Calculated properties

At the r2SCAN+rVV10 level, Cs2S2 (Pbam) shows a shear modulus of 8 GPa and a Young's modulus of 22 GPa.